First-principles data

* Sr3MgGe2O8 in C2/c: r2SCAN meta-GGA ratio of bulk to shear moduli (K/G) 1.78, v<sub>l</sub> 5.89 km s⁻¹, transverse elastic wave velocity v<sub>t</sub> 3.34 km s⁻¹, average sound velocity 3.71 km s⁻¹, Debye temperature T<sub>D</sub> 463 K, amorphous limit of the lattice thermal conductivity 1.2 W/(m·K)
* Al<sub>6</sub>Ga<sub>2</sub>Ni in #189: r2SCAN meta-GGA (remark: metallic, and in good metals electrons carry most of the heat) ratio of bulk to shear moduli (K/G) 1.49, v<sub>l</sub> 6.30 km s⁻¹, transverse elastic wave velocity v<sub>t</sub> 3.75 km s⁻¹, average sound velocity 4.15 km s⁻¹, Debye temperature T<sub>D</sub> 492 K, amorphous limit of the lattice thermal conductivity 1.2 W/(m·K)
* La<sub>2</sub>CaSrSe<sub>4</sub> in #10: r2SCAN+rVV10 (remark: metallic, and in good metals electrons carry most of the heat) ratio of bulk to shear moduli (K/G) 1.75, v<sub>l</sub> 4.50 km s⁻¹, transverse elastic wave velocity v<sub>t</sub> 2.56 km s⁻¹, average sound velocity 2.85 km s⁻¹, Debye temperature T<sub>D</sub> 280 K, amorphous limit of the lattice thermal conductivity 0.58 W/(m·K)
* Y2GaTe in Cmcm: r2SCAN+rVV10 (remark: metallic, and in good metals electrons carry most of the heat) ratio of bulk to shear moduli (K/G) 1.57, v<sub>l</sub> 4.64 km s⁻¹, transverse elastic wave velocity v<sub>t</sub> 2.72 km s⁻¹, average sound velocity 3.02 km s⁻¹, Debye temperature T<sub>D</sub> 303 K, amorphous limit of the lattice thermal conductivity 0.64 W/(m·K)
* Bi<sub>2</sub>MgY in #129: r2SCAN+rVV10 (remark: metallic, and in good metals electrons carry most of the heat) ratio of bulk to shear moduli (K/G) 1.97, v<sub>l</sub> 3.34 km s⁻¹, transverse elastic wave velocity v<sub>t</sub> 1.84 km s⁻¹, average sound velocity 2.05 km s⁻¹, Debye temperature T<sub>D</sub> 202 K, amorphous limit of the lattice thermal conductivity 0.43 W/(m·K)
* Zn<sub>3</sub>Cu<sub>2</sub>Sc<sub>3</sub> in #189: r2SCAN meta-GGA (remark: metallic, and in good metals electrons carry most of the heat) ratio of bulk to shear moduli (K/G) 2.30, v<sub>l</sub> 5.01 km s⁻¹, transverse elastic wave velocity v<sub>t</sub> 2.63 km s⁻¹, average sound velocity 2.94 km s⁻¹, Debye temperature T<sub>D</sub> 339 K, amorphous limit of the lattice thermal conductivity 0.86 W/(m·K)
* C<sub>6</sub>H<sub>18</sub>N<sub>4</sub>O<sub>4</sub> in #14: r2SCAN+rVV10 ratio of bulk to shear moduli (K/G) 3.60, v<sub>l</sub> 4.16 km s⁻¹, transverse elastic wave velocity v<sub>t</sub> 1.88 km s⁻¹, average sound velocity 2.12 km s⁻¹, Debye temperature T<sub>D</sub> 316 K, amorphous limit of the lattice thermal conductivity 1.1 W/(m·K)
* CoLa<sub>2</sub>C<sub>4</sub> in #72: r2SCAN meta-GGA (remark: metallic, and in good metals electrons carry most of the heat) ratio of bulk to shear moduli (K/G) 2.57, v<sub>l</sub> 5.36 km s⁻¹, transverse elastic wave velocity v<sub>t</sub> 2.72 km s⁻¹, average sound velocity 3.04 km s⁻¹, Debye temperature T<sub>D</sub> 366 K, amorphous limit of the lattice thermal conductivity 0.98 W/(m·K)
* AlNi<sub>6</sub>B<sub>2</sub> in #71: r2SCAN meta-GGA (remark: metallic, and in good metals electrons carry most of the heat) ratio of bulk to shear moduli (K/G) 2.34, v<sub>l</sub> 6.74 km s⁻¹, transverse elastic wave velocity v<sub>t</sub> 3.52 km s⁻¹, average sound velocity 3.94 km s⁻¹, Debye temperature T<sub>D</sub> 552 K, amorphous limit of the lattice thermal conductivity 1.7 W/(m·K)
* Mg<sub>3</sub>Sc<sub>9</sub>O<sub>2</sub> in #164: r2SCAN meta-GGA (remark: metallic, and in good metals electrons carry most of the heat) ratio of bulk to shear moduli (K/G) 1.46, v<sub>l</sub> 6.75 km s⁻¹, transverse elastic wave velocity v<sub>t</sub> 4.04 km s⁻¹, average sound velocity 4.47 km s⁻¹, Debye temperature T<sub>D</sub> 492 K, amorphous limit of the lattice thermal conductivity 1.1 W/(m·K)
* GaCuV<sub>4</sub>C<sub>2</sub> in #187: r2SCAN meta-GGA (remark: metallic, and in good metals electrons carry most of the heat) ratio of bulk to shear moduli (K/G) 1.93, v<sub>l</sub> 7.05 km s⁻¹, transverse elastic wave velocity v<sub>t</sub> 3.90 km s⁻¹, average sound velocity 4.34 km s⁻¹, Debye temperature T<sub>D</sub> 572 K, amorphous limit of the lattice thermal conductivity 1.6 W/(m·K)
* ThAgRbS<sub>3</sub> in #63: r2SCAN+rVV10 ratio of bulk to shear moduli (K/G) 1.62, v<sub>l</sub> 3.45 km s⁻¹, transverse elastic wave velocity v<sub>t</sub> 2.01 km s⁻¹, average sound velocity 2.23 km s⁻¹, Debye temperature T<sub>D</sub> 222 K, amorphous limit of the lattice thermal conductivity 0.46 W/(m·K)